* Al3Ga3AsP5 (Cm): WC hole mass (harmonic mean over directions) 0.253 m_e, energy of mixing from AlGaAs2 and AlGaP2 in the Cm structure 1.170 meV/atom
* ordered Hf₀.₅Zr₀.₅O₂ (I4₁/a): PBEsol (remark: doubtful) hole mass (harmonic mean over directions) 1.606 m_e
* boron nitride (P6̄m2): LDA (remark: doubtful) hole mass (harmonic mean over directions) 0.892 m_e
* Sr₄Zr₃SnO₁₂ (P4/m): PBE (remark: doubtful) hole mass (harmonic mean over directions) 2.514 m_e
* ScLa2AlO6 (R-3): LDA (remark: doubtful) hole mass (harmonic mean over directions) 1.011 m_e
* Na₂Sr₆BiSbO₁₂ (R3̄): mBJ (remark: doubtful) hole mass (harmonic mean over directions) 5.774 m_e
* GeSnSi₂O₈ (P2/m): r2SCAN hole mass (harmonic mean over directions) 1.331 m_e, shear modulus (Hill average) 159.4 GPa, Young's modulus (Hill average) 399.6 GPa, highest zone-centre vibration of the computed cell 922.5 cm⁻¹, energy of mixing from GeSi3O8 and GeSn3O8 in the P2/m structure 75.83 meV/atom
* K₃TaNbSbO₉ (Amm2): PBEsol (remark: doubtful) hole mass (harmonic mean over directions) 1.331 m_e
* ScCdInO4 (R3m): LDA hole mass (harmonic mean over directions) 2.019 m_e, shear modulus (Hill average) 37.99 GPa, Young's modulus (Hill average) 105.6 GPa, elastic constant C11 227.8 GPa, elastic constant C12 152.3 GPa
* Tl2ClBr (R-3m): LDA (remark: doubtful) hole mass (harmonic mean over directions) 0.363 m_e
* ordered Sb₂Se₁.₅Te₁.₅ (Pm), 2D form, 2-layer slab: r²SCAN+D4 hole mass (harmonic mean over directions) 2.917 m_e
* Ge4SnSiN8 (R3m): vdW-DF-C09 hole mass (harmonic mean over directions) 0.714 m_e
* AgInGe₂O₆ (R3̄): PBE+D3(BJ) (remark: doubtful) hole mass (harmonic mean over directions) 2.527 m_e
* AlIn2GaSe4, sheet: PBE+D3(BJ) hole mass (harmonic mean over directions) 3.099 m_e
* Ba2WTeO8 (I-4): PBE (remark: doubtful) hole mass (harmonic mean over directions) 4.196 m_e
* Li₂CdGeO₄ (C222₁): PBE+D3 (remark: doubtful) hole mass (harmonic mean over directions) 2.829 m_e
* ordered InSe₀.₅S₀.₅ (P3m1), 2D form, 2-layer slab: PBE+D3 hole mass (harmonic mean over directions) 2.535 m_e
* Ga2SeS (P63mc), sheet, 3 layers: LDA hole mass (harmonic mean over directions) 3.110 m_e
* K₂Ag₄Cl₄IBr (Pm): PBEsol hole mass (harmonic mean over directions) 3.276 m_e, highest zone-centre vibration of the computed cell 225.9 cm⁻¹
* MoSeTe (P63mc): LDA hole mass (harmonic mean over directions) 1.100 m_e
* BiSbP2O10 (P-1): BLYP hole mass (harmonic mean over directions) 2.649 m_e
* Al₆SbP₂As₃ (Cm): PBEsol (remark: doubtful) hole mass (harmonic mean over directions) 0.264 m_e
* InGa2AlP4 (Amm2): SCAN hole mass (harmonic mean over directions) 0.262 m_e
* GeSc₂Se₃S (Imm2): PBE hole mass (harmonic mean over directions) 0.505 m_e, energy of mixing from GeSc2Se4 and GeSc2S4 in the I-4m2 structure 5.276 meV/atom